Formula & System & Functional & Remark & Isotropic ⁵⁷Fe hyperfine coupling constant A$_{iso}$ [MHz] & ⁵⁷Fe dipolar hyperfine parameter A$_{dip}$ (A∥ = A$_{iso}$ + 2A_dip) [MHz] \\
\hline
hexagonal GaN & (Fe$_{\mathrm{Ga}}$–N$_{\mathrm{i}}$) defect complex, charge +2, spin 2, about C1 symmetry, nucleus: Fe with 5 N at 1.93 to 2.04 Å, part of the defect and with the most spin & PBEsol on HSE06 geometries & transition-metal guests' couplings missed their lab check; may be spin-contaminated; the orbital term is left out, and may be large & -5.59 & 3.01 \\